DFT results

rhombohedral MgTiMo(PO$_{4}$)$_{3}$ (R3c, rhombohedral); r²SCAN+U; valence band edge splitting ΔE$_{v}$ between spin channels: 1.89 eV; E$_{CBM}$(opposite spin) − E$_{CBM}$: 0.05 eV